{"formula": "amorphous SiO2 with 4.1 OH per nm²", "case": "reaction O-H* + HfCl4 → O-HfCl3* + HCl at a full inhibitor layer of dichlorodimethylsilane (bound by SiMe2Cl2 + H* → SiC2H6Cl* + HCl; 2.8 per nm²), less one molecule per cell,, 1.45 nm² cell", "xc": "r²SCAN+rVV10", "remark": "one patch of a glass that a learned potential made; the slab has a lower form", "Bader charge of the reacting O atom at the transition state [e]": -1.50, "Bader charge of the reacting H atom at the transition state [e]": 0.45, "Bader charge of the reacting Hf atom at the transition state [e]": 2.50, "Bader charge of the reacting Cl atom at the transition state [e]": -0.48}
{"formula": "gas-phase reaction SiHMe(OEt)2 + HF → SiMeF(OEt)2 + H2", "xc": "PBE0-D3(BJ)", "imaginary frequency of the transition state (absolute value) [cm^-1]": 909, "d(F-H) of the breaking bond in the transition state [angstrom]": 1.217, "d(Si-H) of the breaking bond in the transition state [angstrom]": 1.722, "forming H-H bond length in the transition state [angstrom]": 0.947, "transition-state Si-F bond length (bond being formed) [angstrom]": 2.031}
{"formula": "bare amorphous Al2O3", "case": "reaction MoCl5 → MoCl4* + Cl* at a full inhibitor layer of (dimethylamino)trimethylsilane (bound by SiMe3(NMe2) → SiC4H12N* + CH3*; 0.9 per nm²), 1.11 nm² cell", "xc": "optB88-vdW//r²SCAN+rVV10", "remark": "not checked against measurements; one patch of a glass that a learned potential made", "reaction energy from the separated reactants to the adsorbed products [eV]": -1.54}
{"formula": "Ru-site S at the [1-10] symmetric tilt Σ3 (112) grain boundary in CsCl-type RuAl", "case": "optimal segregation site, A = 0.87 nm² per solute atom", "xc": "DFT (r2SCAN)", "remark": "the host has moments that may be an artifact", "distance between the sulfur solute and its closest ruthenium neighbor [angstrom]": 2.34, "distance between the sulfur solute and its closest aluminum neighbor [angstrom]": 2.42, "Bader charge on the S solute atom [e]": -1.16, "Voronoi volume of the S solute [Å3]": 14.2}
{"formula": "Cu adatom on free-standing monolayer 2H-WSe2", "xc": "rev-vdW-DF2", "remark": "not checked against measurements", "binding energy of the free neutral atom to the sheet (positive if bound) [eV]": 1.01}
{"formula": "4H-CSi", "case": "Al atom occupying a Si lattice site (Al_Si), site 2b, first coordination shell 4 × C, average site–C distance 1.89 Å", "lab value": "CSi (4H, P63mc): defect level above the valence band 0.2 eV (for Al, shallow acceptor), defect level above the valence band 201.3 meV (for Al, acceptor, cubic Si site, relies on gap of 3287 meV)", "xc": "hybrid DFT (HSE06)", "remark": "may be too deep; the host's gap may be too narrow; not checked against measurements", "acceptor ionization energy (0/−1) [eV]": 0.27, "charge-state transition level (0/−1) under the CBM [eV]": 2.87}
{"formula": "freestanding (-111)-oriented monoclinic HfO2 (P21/c) thin film with a thickness of 8 cation layers", "case": "clean slab with optimized in-plane lattice vectors, areas as cleaved", "xc": "r²SCAN+rVV10", "remark": "not checked against measurements", "layer-averaged cation Bader charge (cation layer 1 from the surface, mean of top and bottom) [e]": 2.62, "layer-averaged cation Bader charge (cation layer 2 from the surface, mean of top and bottom) [e]": 2.65, "layer-averaged cation Bader charge (cation layer 3 from the surface, mean of top and bottom) [e]": 2.65, "layer-averaged cation Bader charge (cation layer 4 from the surface, mean of top and bottom) [e]": 2.65}
{"formula": "pair of neutral C and Se atoms in vacuum", "case": "most stable electronic state found, E = 0 for the dissociated atoms", "xc": "scalar-relativistic ωB97M-V", "remark": "not checked against measurements", "pair potential V(r) at r = 0.4 Å [eV]": 844.2, "pair potential V(r) at r = 0.45 Å [eV]": 603.4, "pair potential V(r) at r = 0.5 Å [eV]": 441.1, "pair potential V(r) at r = 0.6 Å [eV]": 251.1, "pair potential V(r) at r = 0.7 Å [eV]": 152.6, "pair potential V(r) at r = 0.8 Å [eV]": 94.40}
{"formula": "H_i in low-density a-InGaZnO4 (ρ = 5.53 g/cm³)", "case": "average over sites", "xc": "DD-PBE0", "remark": "a learned potential made the glass; not checked against measurements; only 11 of 32 sites gave a value; in r2SCAN it would probably ionise first at some sites; a larger cell would probably lower r2SCAN's barrier at some sites", "Ea,min of the single hop from H on metal to hydroxyl, q = -1 [eV]": 1.17}
{"formula": "bare Ru(0001)", "case": "RuO4 adsorbed on a full inhibitor layer of acetylacetone (enol) (bound by Hacac → C5H7O2* + ½ H2; 2.5 per nm²), 1.57 nm² cell", "xc": "r²SCAN+rVV10", "nearest-neighbour distance from the molecule's O to inhibitor H [angstrom]": 2.15, "closest approach of the molecule's O to any surface Ru atom [angstrom]": 1.96, "vertical position of the precursor's Ru atom relative to the topmost non-hydrogen atom of the unperturbed layer, positive above [angstrom]": -1.8, "net QTAIM (Bader) charge of the adsorbed species [e]": -1.06}
{"formula": "freestanding (010)-oriented ZrO2 thin film 8 cation layers thick, cut from the ferroelectric orthorhombic Pca2_1 phase", "case": "top and bottom surfaces each with 2 adsorbed H2O per 27 Å² cell, polar direction c", "xc": "HSE06 on r²SCAN+rVV10 geometries", "remark": "not checked against measurements; sensitive to the arrangement of H", "absolute electrostatic potential energy difference between the vacuum regions on either side of the slab [eV]": 0.01, "IP − IP_bare (each from the bulk valence band edge and averaged over both faces) [eV]": -0.37}
{"formula": "bare molybdenum(110)", "case": "reaction ZnEt2 → C4H9Zn* + H* (by C-H scission; ZnEt2 = diethylzinc) at a full inhibitor layer of (dimethylamino)trimethylsilane (bound by SiMe3(NMe2) → SiC5H14N* + ½ H2; 2.0 per nm²), supercell area 1.54 nm², p_gas = 10 Pa", "xc": "transition-state theory on optB88-vdW//r²SCAN+rVV10", "remark": "not checked against measurements; an unconfirmed saddle; other bonds change too; the inhibitors move aside, over an unknown barrier; with estimated vibrations", "log10(k_rev/s⁻¹) at 250 °C": -5.1}
{"formula": "CH3CCH3* → CH3CCH2* + H* step on the Al-terminated γ-TiAl(110) slab", "xc": "rev-vdW-DF2", "remark": "not checked against measurements", "ΔE_rxn (species adsorbed separately) [eV]": -0.57}
{"formula": "*COOH → *CO2 + *H on the Ni/Si-terminated NiSi(111) facet", "xc": "optB88-vdW//rev-vdW-DF2", "remark": "not checked against measurements", "ΔE_rxn (species adsorbed separately) [eV]": -0.64}
{"formula": "wurtzite GaN", "case": "Ga interstitial (Ga_i), ground-state configuration in each charge state", "xc": "DD-r²SCAN", "remark": "not checked against measurements", "relaxation volume at charge +3, Fermi level at the top of the valence band [Å3]": 14.5, "ΔV_rel (q = +3, EF = EC) [Å3]": 32.6, "formation energy shift per percent of tensile biaxial (001) strain, q = +3, at EF = EV [meV/%]": -386, "formation energy change per unit tensile strain under [100] uniaxial stress, q = +3, EF at the valence band maximum [meV/%]": -130}
{"formula": "unimolecular decomposition of LaH2(NH2)(g) to LaH(NH2)(g) and H(g)", "xc": "r²SCAN-D4//ωB97X-D3(BJ)", "remark": "not checked against measurements", "0 K bond dissociation energy [eV]": 2.85}
{"formula": "cleavage of hydrogen from surface-bound CH3C(CH)CH, with CH3C(C)CH and H both staying adsorbed, on Mo3Si(110) terminated by silicon", "xc": "harmonic transition-state theory on r²SCAN+rVV10//rev-vdW-DF2", "remark": "the same calculation in rev-vdW-DF2 missed its lab check on barriers", "decadic logarithm of the forward rate coefficient in s⁻¹ at 200 °C": 5.0, "decadic logarithm of the forward rate coefficient in s⁻¹ at 300 °C": 6.3, "decadic logarithm of the forward rate coefficient in s⁻¹ at 400 °C": 7.3, "log10 of the reverse rate constant in s⁻¹ at 300 °C, per site at unit coverages": 9.0}
{"formula": "originally bare AlN(10-10) in which 1.1 N per nm² were replaced by 3 F apiece", "case": "surface area of 0.93 nm² per cell", "xc": "HSE06//r²SCAN+rVV10", "surface-modification-induced change in vacuum level relative to the electrostatic potential at the slab center [eV]": 1.28}
{"formula": "gaseous CF3COOH", "case": "name: trifluoroacetic acid", "xc": "ωB97M-V//ωB97X-D3(BJ)", "remark": "the ion is at best metastable", "AEA [eV]": -0.04}
{"formula": "β-N4Si3", "case": "Sb atom occupying a N lattice site (Sb_N), ground-state configuration in each charge state", "xc": "DD-r²SCAN", "remark": "not checked against measurements", "lowest eigenvalue of the elastic dipole tensor in charge state -2, with the Fermi level at the VBM (positive for lattice expansion) [eV]": 8.0, "median eigenvalue of Pij for q = -2 and EF = Ev (positive = lattice expansion) [eV]": 28.7, "P_max(q = -2, EF = E_VBM), largest eigenvalue of the elastic dipole tensor (positive = expansion) [eV]": 38.8}
{"formula": "amorphous In-Ga-Zn oxide (In:Ga:Zn = 1:1:4)", "case": "O atom (bonded to 2 Ga and 1 Zn; 2.61 Å from the defect) at interstitial H (charge -1; as H on metal; nearest metals Ga at 1.6 Å, Zn at 2.6 Å, Zn at 2.9 Å, Zn at 3.0 Å and Zn at 3.0 Å)", "xc": "DFT (r2SCAN)", "remark": "such values missed their lab check; a learned potential made the glass; usually not the lowest form at this charge", "¹⁷O quadrupole coupling C_Q (eQV_zz/h) [MHz]": 6.02, "asymmetry parameter of the nuclear quadrupole interaction": 0.29}
{"formula": "gas-phase reaction Bi(iPr)Cl2 → BiCl2 + iPr", "xc": "r²SCAN-D4//PBE0-D3(BJ)", "remark": "not checked against measurements", "bond dissociation enthalpy at 298 K [kJ mol⁻¹]": 169.2}
{"formula": "reaction [NbOCl(OH)2(H2O)2] + Cl⁻ + H⁺ ⇌ [NbOCl2(OH)(H2O)2] + H2O in aqueous solution", "xc": "DLPNO-CCSD(T)/CBS//B3LYP-D4 plus ωB97M-V/SMD solvation with no outer waters and a literature proton hydration energy", "remark": "not checked against measurements, and ωB97M-V/SMD's mean absolute error on binding constants is 8.1 log units", "log10(Keq) at T = 25 °C": 7.5}
{"formula": "Ca/Ti co-substituted wurtzite AlN with cation-site fractions of 8.33% Ca and 8.33% Ti", "case": "(0001) film, equibiaxial strain +3%, one SQS realization, cell contents Al40Ca4Ti4N48", "xc": "r²SCAN+rVV10", "Al effective coordination number": 3.9, "average bond length lav of Al [angstrom]": 1.920, "Ca effective coordination number": 4.2, "average bond length lav of Ca [angstrom]": 2.280, "Ti effective coordination number": 4.0, "average bond length lav of Ti [angstrom]": 1.960}
{"formula": "cubic In2O3", "case": "O interstitial paired with an interstitial H atom (O_i–H_i), charge -1, C3 symmetry, atom: the defect's H, with 1 O as neighbours", "xc": "DFT (r2SCAN)", "highest local vibrational mode (LVM) frequency with only this atom allowed to move [cm^-1]": 3586, "single-atom vibrational frequency along the axis of intermediate stiffness with all other atoms frozen [cm^-1]": 874, "single-atom vibrational frequency in the softest direction with all other atoms frozen [cm^-1]": 860}
{"formula": "reaction IrO(hfac)* → Ir(hfac)* + O* on Ir(111)", "case": "hfac: hexafluoroacetylacetonate", "xc": "harmonic transition-state theory on optB88-vdW//rev-vdW-DF2", "remark": "the same calculation in rev-vdW-DF2 missed its lab check on barriers", "decadic logarithm of the forward rate coefficient in s⁻¹ at 200 °C": 7.4, "decadic logarithm of the forward rate coefficient in s⁻¹ at 300 °C": 8.6, "decadic logarithm of the forward rate coefficient in s⁻¹ at 400 °C": 9.5, "log10 of the reverse rate constant in s⁻¹ at 300 °C, per site at unit coverages": 6.7}
{"formula": "OH/H-terminated Ge(100)-(2×1), one of each per dimer, with all OH groups on the same side of the dimer row", "case": "reaction O-H* + WF6 → O-WF5* + HF (first ligand exchange), A = 1.28 nm² per surface cell", "xc": "rev-vdW-DF2//r²SCAN+rVV10", "remark": "r2SCAN+rVV10 missed its lab check on barriers", "activation energy with respect to the adsorbed reactant [eV]": 0.74, "saddle-point energy relative to the separated reactants [eV]": 0.04, "reverse barrier from the adsorbed products [eV]": 1.24, "overall activation energy, largest rise from any state to a later one, with desorption included [eV]": 0.74}
{"formula": "perovskite SrTiO3 with 1 Sr replaced by La and 1 Ti by Al in a supercell of 4 formula units", "case": "most stable configuration found, (001)-oriented film, +2% in-plane biaxial strain, P1 symmetry", "xc": "r²SCAN+rVV10", "remark": "not checked against measurements; for one orientation of the dopants", "mean distance between strontium and its coordinating neighbours [angstrom]": 2.741, "shortest Sr–ligand distance [angstrom]": 2.590, "effective coordination number (ECoN) of Sr": 11.3, "Δr_max(Sr) from the ideal site [angstrom]": 0.07, "mean distance between lanthanum and its coordinating neighbours [angstrom]": 2.679, "shortest La–ligand distance [angstrom]": 2.533}
{"formula": "adlayer of Cp on Si-terminated NiSi2(111)", "case": "in-plane cell area 1.54 nm²", "xc": "rev-vdW-DF2", "remark": "lies above a mixture of thinner and denser layers in rev-vdW-DF2", "surface work function at 3.3 adsorbates/nm² [eV]": 4.21, "average QTAIM (Bader) charge per adsorbate at 3.3 nm⁻² [e]": -0.97, "surface work function at 4.6 adsorbates/nm² [eV]": 4.09, "average QTAIM (Bader) charge per adsorbate at 4.6 nm⁻² [e]": -0.96}
{"formula": "P42/nmc-phase HfO2 whose cation sites are 3.12% Cd and whose O sites are 1.56% vacant, the vacancies compensating the dopant", "case": "relaxed lattice parameters and positions (zero stress), one Hf31CdO63 SQS, no configurational averaging", "xc": "r²SCAN+rVV10", "remark": "not checked against measurements; the cell is held, and may deform if free", "mean optical dielectric constant": 4.73}
{"formula": "parallel-stacked bilayer H-MoTe2 (AbA BcB)", "case": "stacking listed bottom to top, anions in uppercase", "xc": "DFT (LDA)", "remark": "not checked against measurements", "interlayer spacing d (between the facing atomic planes) [angstrom]": 3.329, "electrostatic potential jump from the vacuum below to the vacuum above [mV]": -69.5, "in-plane rigid-layer mode frequency [cm^-1]": 18.2, "rigid-layer breathing mode frequency [cm^-1]": 25.3, "VB splitting at K (top two bands) [meV]": 84, "⟨φ⟩_top − ⟨φ⟩_bottom (layer averages of the electrostatic potential at the atoms) [mV]": -64.5}
{"formula": "bare NiAl(110)", "case": "surface Ni atom (bonded to H, 6 Al and 4 Ni, and to Si of the adsorbate; level with the adsorbate-free surface's top heavy atom; one of 2 alike) beside intact adsorbed SiH3(NiPr2), coverage 1.08 per nm²", "xc": "r²SCAN ΔSCF on r²SCAN+rVV10 geometries", "remark": "its lab check passed, but had no case like this; partly dissociated, with a bond stretched by over 18%", "Fermi-referenced Ni 2p3/2 XPS binding energy calibrated to a single measured peak [eV]": 853.30, "ΔBE(Ni 2p3/2) vs. the substrate peak [eV]": 0.43, "Ni 2p3/2 core-level shift excluding final-state screening, relative to the same line of the substrate [eV]": 0.48, "relaxation contribution to the Ni 2p3/2 chemical shift with respect to the substrate peak [eV]": -0.05}